Simulation summary

| crystal | space group | system | theory | remark | surface energy [J/m2] |
|---|---|---|---|---|---|
| Rb4Bi3SbF16 | P1 | (011) surface | PBEsol | - | 0.24 |
| Ru4Mn2N | No. 164 | (01-12) surface | r2SCAN | - | 2.46 |
| monoclinic barium bismuth oxide | No. 12 | (112) surface | r2SCAN | perhaps lowered by a distortion | 0.63 |
| AlGaSb2 | No. 160 | (01-15) surface | r2SCAN+rVV10 | may be polar | 0.90 |
| WAl4Sc2O12 | No. 148 | (0001) surface | r2SCAN | - | 1.53 |
| Ta3CN | R3m | (01-15) surface | PBEsol | - | 2.09 |
| HfCuSi2 | P4/nmm | (111) surface | PBEsol | - | 1.84 |
| AlYSeS2 | No. 62 | (120) surface | r2SCAN+rVV10 | - | 0.79 |